* Sr2PbSiCl2 (C2/c): r2SCAN formation enthalpy -1.43 eV atom⁻¹